Calculated properties

DFT (r2SCAN) gives AuGeP [C2] a clamped-ion dielectric permittivity ε(∞) of 19.9, an ε_ion of 1.99, a n of 4.46, a birefringence of 1.200, a sub-bandgap reflectance of 0.402 and an electronic polarizability of 12.4 Å³ per formula unit.